Calculated properties

Formula & Symmetry & Case & Method & Result \\
\hline
InNi$_2$Sn & P4/mmm & keeping the PdNi$_2$Sn lattice & r2SCAN & mean NN distance 2.674 Å; avg. NN distance at the In site (12 neighbors) 2.690 Å \\
Ca$_3$AlN$_3$ & P4/mmm & +2% [001] uniaxial strain, lateral dimensions fixed & r2SCAN & mean NN distance 2.111 Å; shortest N–neighbor distance in the first coordination shell 1.753 Å; maximum first-shell N–neighbour separation r$_{max}$ 2.508 Å \\